[RPBE//r2SCAN+rVV10] 0.50 ML O/Mo(110) in the (2×1) phase (3-fold hollow sites), H2 adsorbed, 1.12 nm² cell (remark: not checked against measurements): molecular adsorption energy (negative if bound) = 0.23 eV
[CCSD(T)//ωB97X-D3(BJ)] electron-impact ion-pair formation from gas-phase GeF2(NH2)2 giving GeF(NH2)2⁺ and F⁻ (remark: not checked against measurements): thermochemical threshold energy at 0 K = 9.40 eV
[one-shot HSE06 on r2SCAN+rVV10 orbitals and geometries] slab model of the monoclinic ZrO2 (-101) surface (P21/c, free-standing, 8 cation layers), at +1.5% biaxial strain, bare (remark: this method missed its lab check; the k-mesh can miss a band edge): ionisation energy (from the bulk band edge, mean of both faces) = 7.34 eV
[r2SCAN+rVV10] Sr(C5Me5)2 adsorbed on hydroxylated α-Al2O3(0001), with 15.3 bridging OH per nm², coverage 0.73 per nm², intact: deformation energy of the surface = 0.06 eV, deformation energy of the adsorbate = 0.05 eV, interaction energy of the deformed adsorbate and surface = -1.28 eV, nonlocal dispersion term of the adsorption energy = -0.73 eV
[HSE06 on r2SCAN geometries] amorphous InGaZnO4 quenched at 3 K/ps, H atom (neighbours Zn at 1.61 Å (which has 3 O), Zn at 1.92 Å (4 O); nearest O at 2.48 and 2.51 Å) at interstitial H (charge -1; as H on metal; nearest metals Zn at 1.6 Å, Zn at 1.9 Å, In at 2.5 Å, Zn at 2.7 Å and In at 2.8 Å) (remark: such values missed their lab check, which had only other elements; a learned potential made the glass; usually not the lowest form at this charge; includes a lasting rearrangement of the glass): quadrupole coupling C_Q of ²H = 0.056 MHz, field-gradient asymmetry η = 0.17
[r2SCAN with half a core hole] amorphous-phase In2O3, O atom (neighbours In at 2.08 Å (which has 5 O), In at 2.13 Å (5 O), In at 2.38 Å (6 O), In at 2.64 Å (6 O); 3.89 Å from the defect) at an O vacancy (charge 0; the missing O was bonded to 4 In; nearest metals In at 1.8 Å, In at 2.2 Å, In at 2.9 Å, In at 3.0 Å and In at 3.1 Å), 1 eV broadening, energy scale calibrated to ZnO's measured peak (remark: such values missed their lab check; a learned potential made the glass; it may ionize in a larger cell; includes a lasting rearrangement of the glass): onset of the O K-edge absorption (where the cross-section reaches 0.25 Mb) = 530.56 eV, centroid of the O K-edge absorption (over 528 to 548 eV) = 538.14 eV, peak energy of the O K-edge absorption (1st of 4 peaks) = 532.8 eV, peak energy of the O K-edge absorption (2nd of 4 peaks) = 537.4 eV, peak energy of the O K-edge absorption (3rd of 4 peaks) = 539.6 eV, peak energy of the O K-edge absorption (4th of 4 peaks) = 543.0 eV
[PBEsol + Landauer transport] Al at the (11-24)[1-100] symmetric tilt grain boundary in hcp Ru, substituting for Ru, 1.55 solute atoms per nm² (remark: the same calculation in r2SCAN missed its lab check on pure metals' clean boundaries; may not be converged): specific resistance added to the clean boundary's = 0.063 fΩ m², specific resistance = 0.804 fΩ m², mean electron reflection probability = 58.5 %, Landauer conductance per area = 0.7278 ×10¹⁵ S/m²
[RPBE//rev-vdW-DF2] reaction Co(EtCp)2(g) + 2 SiH4(g) → CoSi2(s) + 2 cyclo[C(CHCH3)CHCHCHCH](g) + 5 H2(g) (remark: this method missed its lab check, putting depositions too far uphill): electronic reaction energy = 0.25 eV, reaction free energy with each gas at 1 bar (200 °C) = -2.53 eV, reaction free energy with each gas at 1 bar (300 °C) = -3.03 eV, reaction free energy with each gas at 1 bar (400 °C) = -3.54 eV
[optB88-vdW//rev-vdW-DF2] reaction Rh(CH2CHCHCH2)Cp(g) + 1/4 CH3CH2OH(g) → Rh(s) + CpH(g) + CH2CHCHCH2(g) + 1/4 CH2CO(g) (remark: this method missed its lab check, putting depositions too far uphill): electronic reaction energy = 0.31 eV, reaction free energy with each gas at 1 bar (200 °C) = -0.65 eV, reaction free energy with each gas at 1 bar (300 °C) = -0.84 eV, reaction free energy with each gas at 1 bar (400 °C) = -1.02 eV
[optB88-vdW//rev-vdW-DF2] CH3O* → CH3* + O* on C49 TiSi2(021) (Si-terminated, a < c < b setting) (remark: the same calculation in rev-vdW-DF2 missed its lab check): activation barrier from the adsorbed reactant = 1.45 eV
[transition-state theory on rev-vdW-DF2//r2SCAN+rVV10] OH-terminated amorphous HfO2 (6.7 OH nm⁻²), tetrakis(dimethylamido)hafnium adsorbed on a full inhibitor layer of methoxytrimethylsilane (bound by SiMe3(OMe) + H* → SiC3H9* + CH4O; 2.5 per nm²), 1.19 nm² cell (remark: not checked against measurements; one patch of a glass that a learned potential made; with estimated vibrations): log10 of the rate constant of molecular desorption in s⁻¹ (150 °C) = 12.1
[DFT-HSE06] ferroelectric LiNbO3 (space group R3c), Mo interstitial defect (Mo_{i}) (remark: a lower state may be missing; less sure for a partly filled d or f shell; an unsure finite-size correction; a charge may not be stable; the host's gap is unsure; the guest may have taken a host atom's site; this method missed its lab check): transition level above valence band (+6/+5) = 2.64 eV, transition level below conduction band (+6/+5) = 2.59 eV